Within HSE06 hybrid DFT, InGa2N3 [Cm] is found to have a N_v*K* (electrons, HSE06) of 1, a HSE06 electron effective mass along the lightest direction of 0.16 m_0, a HSE06 electron effective mass along the heaviest direction of 0.17 m_0, a minimum same-k energy spacing from the lowest conduction band to the next near the conduction band minimum in HSE06 of 2.48 eV, an assured electron Fermi-surface complexity factor N_v*K* at the HSE06 level of 1 and an assured DOS mass m_d* for electrons from HSE06 of 0.16 m_0.
Within HSE06 hybrid DFT, Mg3 S1 Se2 [Cmc21, orthorhombic] is found to have a N_v*K* (electrons, HSE06) of 1, a HSE06 electron effective mass along the lightest direction of 0.22 m_0, a HSE06 electron effective mass along the heaviest direction of 0.24 m_0, a minimum same-k energy spacing from the lowest conduction band to the next near the conduction band minimum in HSE06 of 1.21 eV, an assured electron Fermi-surface complexity factor N_v*K* at the HSE06 level of 1 and an assured DOS mass m_d* for electrons from HSE06 of 0.23 m_0.
Within HSE06 hybrid DFT, O10 P2 Sn5 [P-1, triclinic] is found to have a N_v*K* (electrons, HSE06) of 2.1, a HSE06 electron effective mass along the lightest direction of 0.48 m_0, a minimum same-k energy spacing from the lowest conduction band to the next near the conduction band minimum in HSE06 of 0.46 eV, an assured electron Fermi-surface complexity factor N_v*K* at the HSE06 level of 2.1, an assured DOS mass m_d* for electrons from HSE06 of 1.40 m_0 and a minimum direct CB1–CB2 splitting near the CBM (HSE06, up to 5 eV) of 0.46 eV.
Within HSE06 hybrid DFT, calcite-type GaBO3 is found to have a N_v*K* (electrons, HSE06) of 1.2, a HSE06 electron effective mass along the lightest direction of 0.45 m_0, a HSE06 electron effective mass along the heaviest direction of 1.59 m_0, a minimum same-k energy spacing from the lowest conduction band to the next near the conduction band minimum in HSE06 of 2.14 eV, an assured electron Fermi-surface complexity factor N_v*K* at the HSE06 level of 1.2 and an assured DOS mass m_d* for electrons from HSE06 of 0.67 m_0.
ordered GeTe0.8Se0.2 [I4/mmm, tetragonal] was studied in HSE06 hybrid DFT, where its N_v*K* (electrons, HSE06) equals 6.2, its HSE06 electron effective mass along the lightest direction equals 0.08 m_0, its HSE06 electron effective mass along the heaviest direction equals 0.22 m_0, its minimum same-k energy spacing from the lowest conduction band to the next near the conduction band minimum in HSE06 equals 0.05 eV, its assured electron Fermi-surface complexity factor N_v*K* at the HSE06 level equals 6.2 and its assured DOS mass m_d* for electrons from HSE06 equals 0.48 m_0.
Si1 Te1 [R3m, rhombohedral] was studied in HSE06 hybrid DFT, where its N_v*K* (electrons, HSE06) equals 6.9, its HSE06 electron effective mass along the lightest direction equals 0.11 m_0, its HSE06 electron effective mass along the heaviest direction equals 0.20 m_0, its minimum same-k energy spacing from the lowest conduction band to the next near the conduction band minimum in HSE06 equals 0.05 eV, its assured electron Fermi-surface complexity factor N_v*K* at the HSE06 level equals 3.6 and its assured DOS mass m_d* for electrons from HSE06 equals 0.42 m_0.
Within HSE06 hybrid DFT, Ca2 O8 Sn3 [C2/m, monoclinic] is found to have a N_v*K* (electrons, HSE06) of 1, a HSE06 electron effective mass along the lightest direction of 0.33 m_0, a HSE06 electron effective mass along the heaviest direction of 0.45 m_0, an assured electron Fermi-surface complexity factor N_v*K* at the HSE06 level of 1, an assured DOS mass m_d* for electrons from HSE06 of 0.38 m_0 and a minimum direct CB1–CB2 splitting near the CBM (HSE06, up to 5 eV) of 3.42 eV.